Simulation summary

Q: What does r2SCAN+rVV10 give for Mg2SnMoSe6 in P1, no. 1?
A: The enthalpy of formation is -0.89 eV/atom.

Task: estimate the r²SCAN result for La2ScNiPt2C4 in Pmm2, no. 25.
Answer: enthalpy of formation -0.57 eV/atom

Q: What does r²SCAN give for RbNaCoMnSe3 in Cm, no. 8?
A: The enthalpy of formation is -0.96 eV/atom.

Q: What does r2SCAN+U give for FeZrO4 in C2/c?
A: The enthalpy of formation is -2.50 eV/atom.

Q: What does r2SCAN+rVV10 give for ZrSn2O6 in P21/c, no. 14?
A: The enthalpy of formation is -2.54 eV/atom.

Q: What does r²SCAN give for AgTaS3 in P31, no. 144?
A: The enthalpy of formation is -0.81 eV/atom.

Task: estimate the r²SCAN result for GaSi in P-1.
Answer: enthalpy of formation 0.06 eV/atom

Q: What does r2SCAN+rVV10 give for Ag2TaNbTe5 in P-1?
A: The enthalpy of formation is -0.31 eV/atom.

Task: estimate the GGA-PBEsol result for Ti5Co2ZnC5 in P4/mmm, no. 123.
Answer: enthalpy of formation -0.66 eV/atom

Q: What does r2SCAN+rVV10 give for KGaSe2 in I-4m2, no. 119?
A: The enthalpy of formation is -1.07 eV/atom.

Q: What does r2SCAN+rVV10 give for AlSn2Bi in P-3, no. 147?
A: The enthalpy of formation is 0.04 eV/atom.

Q: What does r²SCAN give for Ag2Fe4S7 in P21, no. 4?
A: The enthalpy of formation is -0.45 eV/atom.

Task: estimate the r2SCAN+rVV10 result for SnMoN2 in Pbca, no. 61.
Answer: enthalpy of formation -0.34 eV/atom

Q: What does r2SCAN+rVV10 give for PO2 in P21/m, no. 11?
A: The enthalpy of formation is -1.94 eV/atom.

Q: What does r2SCAN+rVV10 give for BiPtS3 in P21/m, no. 11?
A: The enthalpy of formation is -0.40 eV/atom.

Task: estimate the r²SCAN result for RuOs2O6 in Pnnm.
Answer: enthalpy of formation -1.12 eV/atom

Q: What does r²SCAN give for LaZr3N5 in R3m, no. 160?
A: The enthalpy of formation is -1.69 eV/atom.

Q: What does r2SCAN+U give for Ba2FeCrO5 in P4/nmm, no. 129?
A: The enthalpy of formation is -2.43 eV/atom.

Task: estimate the r2SCAN+rVV10 result for Ru3S5F2 in Pca21, no. 29.
Answer: enthalpy of formation -1.00 eV/atom

Task: estimate the r²SCAN result for Cr4CoAl2B4 in Immm, no. 71.
Answer: enthalpy of formation -0.44 eV/atom

Task: estimate the r2SCAN+rVV10 result for Y2PtP2S in Immm (no spin).
Answer: enthalpy of formation -1.42 eV/atom

Task: estimate the r²SCAN result for Ca3RuCu2 in P21/m, no. 11.
Answer: enthalpy of formation 0.00 eV/atom

Q: What does r2SCAN+rVV10 give for Tl2OsCOBr2F3 in P21/c?
A: The enthalpy of formation is -1.33 eV/atom.

Task: estimate the r²SCAN result for LaScHfO5 in I4/mmm, no. 139.
Answer: enthalpy of formation -3.71 eV/atom

Task: estimate the r²SCAN result for η-Mn3N2 in I4/mmm.
Answer: enthalpy of formation -0.58 eV/atom
When it is measured, the formation enthalpy is -191.6 kJ/mol (η, 298 K).

Q: What does r²SCAN give for ThC in R3m, no. 160?
A: The enthalpy of formation is -0.38 eV/atom.
In experiments on ThC (Fm-3m), the formation enthalpy is -29.6 kcal/mol (298.15 K, combustion calorimetry).

Task: estimate the HSE result for K18VAs5S24 in P-4, no. 81.
Answer: enthalpy of formation -1.01 eV/atom

Q: What does GGA-PBEsol give for FeCo2Os in Cmcm, no. 63?
A: The enthalpy of formation is 0.04 eV/atom.

Q: What does r2SCAN+U+rVV10 give for delafossite CuFeO2?
A: The enthalpy of formation is -1.27 eV/atom.
When it is measured, the formation enthalpy is -127.3 kcal/mol, or -1.38 eV/atom (single crystal, 298 K).

Task: estimate the r²SCAN result for TiGa2Sn2 in Immm, no. 71.
Answer: enthalpy of formation -0.21 eV/atom

Task: estimate the r²SCAN result for CoNi4Rh6Be4Al in P4/mmm, no. 123.
Answer: enthalpy of formation -0.43 eV/atom

Task: estimate the r²SCAN result for V3Fe3Sn4 in P-3m1, no. 164.
Answer: enthalpy of formation 0.02 eV/atom